compound & method & remark & result \\
\hline
the reaction Ti(cyclo[CCHCHCHCH])(N(CH3)2)3* → Ti(N(CH3)2)3* + cyclo[CCHCHCHCH]* on Si-terminated TiSi(210) (axes b < c < a) & harmonic transition-state theory on rev-vdW-DF2 & this method missed its lab check on barriers & log10(k$_{f}$/s⁻¹) at 200 °C 1.9; log10(k$_{f}$/s⁻¹) at 300 °C 3.7; log10(k$_{f}$/s⁻¹) at 400 °C 4.9; log10 k$_{b}$ (s⁻¹ per site, unit coverages) at 300 °C -0.4 \\
CHCC(C)CC* → CCCC* + CHC* on Ru(10-11) & harmonic transition-state theory on r²SCAN+rVV10//rev-vdW-DF2 & the same calculation in rev-vdW-DF2 missed its lab check on barriers & log10(k$_{f}$/s⁻¹) at 200 °C 3.1; log10(k$_{f}$/s⁻¹) at 300 °C 4.9; log10(k$_{f}$/s⁻¹) at 400 °C 6.2; log10 k$_{b}$ (s⁻¹ per site, unit coverages) at 300 °C -0.5 \\
reaction step from MoOCl$_{3}$* and AlH$_{3}$* to AlH$_{3}$Cl* and MoOCl$_{2}$* on the Mo(110) facet & harmonic transition-state theory on RPBE//rev-vdW-DF2 & only an estimate, as no saddle converged; further bonds break past the saddle & base-10 logarithm of the per-site forward rate constant in s⁻¹ at 200 °C and unit coverages 1.1; base-10 logarithm of the per-site forward rate constant in s⁻¹ at 300 °C and unit coverages 3.0; base-10 logarithm of the per-site forward rate constant in s⁻¹ at 400 °C and unit coverages 4.4 \\
CH$_{3}$C* dissociation to CH$_{2}$C* + H* at the (211) surface of iridium & harmonic transition-state theory on r²SCAN+rVV10//rev-vdW-DF2 & the same calculation in rev-vdW-DF2 missed its lab check on barriers & log10(k$_{f}$/s⁻¹) at 200 °C 8.3; log10(k$_{f}$/s⁻¹) at 300 °C 9.0; log10(k$_{f}$/s⁻¹) at 400 °C 9.5; log10 k$_{b}$ (s⁻¹ per site, unit coverages) at 300 °C 6.0 \\